rSCAN gives tetragonal CaAl₂Te₄ in I422 (remark: doubtful: it includes the strain energy of another functional's geometry) a formation energy from the elements of -0.91 eV atom⁻¹. r2SCAN predicts that orthorhombic ordered In₀.₂₅Ga₀.₅Al₀.₂₅As in Pmm2 (+2.4% biaxial strain in the (100) plane) has a minimum optical phonon frequency ω_min at the Γ point (imaginary modes negative) of 57.83 cm^-1. PBEsol predicts that hexagonal LiSr₂AgP₂ in P-6m2 has a conduction-band effective mass of 0.40 m₀. PBEsol gives cubic Ti₃Pt in Pm-3n a formation energy from the elements of -0.68 eV atom⁻¹. SCAN+rVV10 gives cubic Ba₂AlNbO₆ in Fm-3m an atomic volume of 12.6 Å3/atom. DD-PBE0 predicts that BaMg2S3 in P-3m1 has a calculated energy band gap of 2.78 eV. SevenNet-l3i5 (machine-learned potential) predicts that cubic RuPtAgAl in F-43m has an atomic volume of 15.0 Å3/atom. PBEsol predicts that cubic CaCd₂La in Fm-3m (remark: without LO-TO splitting) has a top zone-centre optical mode of 161 cm^-1. CHGNet 0.3.0 (machine-learned potential) predicts that chalcopyrite CuInTe₂ (+1.8% shear strain between [110] and [001]) has an energy relative to the unstrained structure of 0.086 meV per atom and a shear stress of 0.049 GPa. r2SCAN+D3(BJ) gives monoclinic Sb₂S₃ in P2₁/c a mean distance between the antimony site and the 3 closest atoms of 2.486 Å. MACE-MPA-0 (machine-learned potential) gives trigonal MgZn₅S₃Se₃ in P3m1 (+1.2% biaxial strain in the (0001) plane) an energy relative to the unstrained structure of 2.369 meV per atom and an average in-plane normal stress (+ tensile, − compressive) of 1.379 GPa. PET-OMAD-S+D3(BJ) (machine-learned potential) predicts that tetragonal RuIn₃ in P4₂/mnm (+2% biaxial strain in the (110) plane, other dimensions held) has a minimum optical phonon frequency ω_min at the Γ point (imaginary modes negative) of 49.74 cm^-1.